First-principles data

Task: estimate the harmonic transition-state theory on optB88-vdW//rev-vdW-DF2 result for CH₃CH₂OH(ad) → CH₂CH₂OH(ad) + H(ad) on EtCp/Rh(111) (EtCp precoverage 1.9 × 10¹⁴ cm⁻²) (1.57 nm² cell) (remark: the same calculation in rev-vdW-DF2 missed its lab check on clean surfaces' barriers).
Answer: 200 °C forward rate constant, log10(k/s⁻¹) 4.0, 300 °C forward rate constant, log10(k/s⁻¹) 5.3, 400 °C forward rate constant, log10(k/s⁻¹) 6.3 and log10 of the reverse rate constant in s⁻¹ at 300 °C, per site at unit coverages 6.6

Task: estimate the harmonic transition-state theory on optB88-vdW//rev-vdW-DF2 result for the reaction MoO(acac)2(OH)* → MoO2(acac)2* + H* on Mo(111) (acac: acetylacetonate) (remark: the same calculation in rev-vdW-DF2 missed its lab check on barriers; close to its periodic image, so may depend on the cell's size; the barrier may be far too high, as the path may not begin at the reactant's lowest pose).
Answer: 200 °C forward rate constant, log10(k/s⁻¹) -3.3, 300 °C forward rate constant, log10(k/s⁻¹) -0.4 and 400 °C forward rate constant, log10(k/s⁻¹) 1.6

Q: What does harmonic transition-state theory on optB88-vdW//rev-vdW-DF2 give for the reaction Ir(cod)(Cp)* + H* → Ir(cod)* + CpH* on Ir(211) (cod: 1,5-cyclooctadiene) (remark: the same calculation in rev-vdW-DF2 missed its lab check on barriers; an adsorbate's ring lies on the surface, and has nearly left its metal; the saddle is only one stage's, and another may be higher; the barrier may be far too high, as the path may not begin at the reactant's lowest pose; DFT didn't follow the whole path)?
A: The log10 of the forward rate constant in s⁻¹ at 200 °C, per site at unit coverages is -15.9, the log10 of the forward rate constant in s⁻¹ at 300 °C, per site at unit coverages is -10.8 and the log10 of the forward rate constant in s⁻¹ at 400 °C, per site at unit coverages is -7.2.

Q: What does harmonic transition-state theory on rev-vdW-DF2 give for the reaction CH3OH* → CH3O* + H* on Ru(10-15) precovered with 2.2 tmm per nm² (1.35 nm² cell, tmm: trimethylenemethane) (remark: this method missed its lab check on clean surfaces' barriers; the layer rearranges into a lower form than its reference; the layer has a lower arrangement that the search missed; counts from the reactant's rearranged layer; the top may be too high, as its layer is in a higher form than the reactant's; the search may have missed a lower arrangement of the layer)?
A: The 200 °C forward rate constant, log10(k/s⁻¹) is 9.6, the 300 °C forward rate constant, log10(k/s⁻¹) is 10.2, the 400 °C forward rate constant, log10(k/s⁻¹) is 10.6 and the log10 of the reverse rate constant in s⁻¹ at 300 °C, per site at unit coverages is 1.9.

Task: estimate the harmonic transition-state theory on r2SCAN+rVV10//rev-vdW-DF2 result for the reaction Ni(iPr-dad)2* → Ni(CH3CH(CH3)NCHCHNC(CH3)CH3)(iPr-dad)* + H* on Ni/Si-terminated NiSi(111) precovered with 2.6 H per nm² (1.54 nm² cell, iPr-dad: 1,4-diisopropyl-1,4-diazabutadiene) (remark: the same calculation in rev-vdW-DF2 missed its lab check on clean surfaces' barriers; may be too fast, as any rise to the separated fragments isn't counted).
Answer: 200 °C forward rate constant, log10(k/s⁻¹) 12.9, 300 °C forward rate constant, log10(k/s⁻¹) 12.8 and 400 °C forward rate constant, log10(k/s⁻¹) 12.8

Task: estimate the harmonic transition-state theory on optB88-vdW//rev-vdW-DF2 result for the elementary step Al(C₂H₅)₃F* → Al(C₂H₅)₃* + F* at the Al/Ru-terminated (110) surface of RuAl (remark: the same calculation in rev-vdW-DF2 missed its lab check on barriers; a bond is so stretched that an adsorbate may be little more than its pieces).
Answer: 200 °C forward rate constant, log10(k/s⁻¹) 9.9, 300 °C forward rate constant, log10(k/s⁻¹) 10.4 and 400 °C forward rate constant, log10(k/s⁻¹) 10.8